Cu$_{2}$WO$_{4}$ (copper tungsten oxide) [Fd-3m] was studied in SevenNet-l3i5 (machine-learned potential) (remark: doubtful: the cell is unstable against strain in DFT), where its elastic constant C11 equals 70.98 GPa, its elastic constant C12 equals 126.2 GPa and its elastic constant C44 equals -38.15 GPa.